First-principles data

compound & system & method & remark & WF of the uncoated surface [eV] \\
\hline
(110) face of bare molybdenum & ordered monolayer of the carboxylic acid C12H24O2 (R-COOH → RCOO* + ½ H2, R = undecyl), 4.77 × 10¹⁴ molecules/cm², 1 per cell & BEEF-vdW on rev-vdW-DF2 geometries & not checked against measurements & 4.79 \\
(0001) face of bare ruthenium & ordered monolayer of the thiol C7H8S (R-SH → RS* + ½ H2, R = benzyl), 3.97 × 10¹⁴ molecules/cm², 2 per cell & optB88-vdW on rev-vdW-DF2 geometries & not checked against measurements; noisy by about 0.05 eV & 5.33 \\
(100) face of bare copper & ordered monolayer of the phosphonic acid C12H27O3P (R-PO(OH)2 → RPO3* + H2, R = dodecyl), 4.51 × 10¹⁴ molecules/cm², 2 per cell & optB88-vdW on rev-vdW-DF2 geometries & not checked against measurements; noisy by about 0.05 eV & 4.85 \\
(0001) face of bare cobalt & ordered monolayer of the thiol C11H24OS (R-SH → RS* + ½ H2, R = 11-hydroxyundecyl), 3.81 × 10¹⁴ molecules/cm², 1 per cell & optB88-vdW on rev-vdW-DF2 geometries & not checked against measurements; noisy by about 0.05 eV & 5.23 \\
(110) face of bare tungsten & ordered monolayer of the carboxylic acid C7H6O2 (R-COOH → RCOO* + ½ H2, R = phenyl), 4.04 × 10¹⁴ molecules/cm², 2 per cell & optB88-vdW on rev-vdW-DF2 geometries & not checked against measurements; noisy by about 0.05 eV & 5.07 \\
(111) face of bare gold & ordered monolayer of the thiol C7H8S (R-SH → RS* + ½ H2, R = benzyl), 3.92 × 10¹⁴ molecules/cm², 2 per cell & rev-vdW-DF2 & not checked against measurements; without the herringbone reconstruction & 5.49 \\
(111) face of bare iridium & ordered monolayer of the phosphonic acid C12H27O3P (R-PO(OH)2 → RPO3H* + ½ H2, R = dodecyl), 3.93 × 10¹⁴ molecules/cm², 1 per cell & r2SCAN+rVV10 on rev-vdW-DF2 geometries & not checked against measurements & 5.63 \\
(111) face of bare silver & ordered monolayer of the thiol C12H10S (R-SH → RS* + ½ H2, R = biphenyl-4-yl), 4.63 × 10¹⁴ molecules/cm², 2 per cell & optB88-vdW on rev-vdW-DF2 geometries & not checked against measurements; noisy by about 0.05 eV & 4.78 \\
(111) face of bare nickel & ordered monolayer of the thiol C2H6S (R-SH → RS* + ½ H2, R = ethyl), 5.5 × 10¹⁴ molecules/cm², 2 per cell & optB88-vdW on rev-vdW-DF2 geometries & not checked against measurements; noisy by about 0.05 eV & 5.38 \\
bare Ta(110) & ordered monolayer of the carboxylic acid C5H10O2 (R-COOH → RCOO* + ½ H2, R = butyl), 3.72 molecules per nm², 2 per cell & BEEF-vdW on rev-vdW-DF2 geometries & not checked against measurements & 5.01 \\